Simulation summary

1. amorphous Al₂O₃ surface bearing 7.2 OH groups per nm², reaction Mo(CO)6 → Mo(CO)5* + CO at a full inhibitor layer of 1-octanethiol (bound by OctSH + OH* → C8H17S* + H2O; 4.5 per nm²), 1.11 nm² slab cell, gas phase at 10 Pa: transition-state theory on r²SCAN+rVV10 (remark: not checked against measurements; from a constrained structure, not a true saddle; one patch of a glass that a learned potential made; the slab has a lower form; with estimated vibrations) base-10 logarithm of the Arrhenius A factor for reaction from the adsorbed precursor state in s⁻¹ at 250 °C 12.3, log10[k(250 °C)/s⁻¹] for the adsorbed precursor state reacting -29.5
2. wurtzite AlN with Y on 33.3% of the cation sites, (0001) film at +3% biaxial strain, one quasi-random Al32Y16N48 cell: r2SCAN (remark: not checked against measurements) static dielectric constant perpendicular to c at fixed strain 11.26, low-frequency dielectric constant for E ∥ c, clamped cell 15.14
3. gas-phase reaction BBr2 → BBr + Br: PBE0-D3(BJ) (remark: not checked against measurements) BDE at 298 K 300.1 kJ/mol, reaction entropy ΔSr (298 K, 1 bar) 107 J/(mol K)
4. a-SiO₂ with 2.1 OSiMe3/nm² and 2.1 OH/nm², etch step (*O)3Si(OSi(CH3)3) + HF(g) → (*O)3SiF + Si(CH3)3(OH)(g) (HF replacing OSi(CH3)3), initial d(Si-O) = 1.59, 1.61, 1.65, 1.65 Å at the reacting Si, 1.59 Å bond broken, cell area 1.45 nm²: RPBE//r²SCAN+rVV10 (remark: not checked against measurements; one patch of a glass that a learned potential made; one site of one small amorphous model) pre-reaction adsorption energy (negative = favorable) -0.15 eV, overall reaction energy (isolated reactants to isolated products) -0.76 eV, reaction energy ΔEr (free reactants to adsorbed products, desorption excluded) -0.60 eV, desorption energy E_des of the volatile product -0.16 eV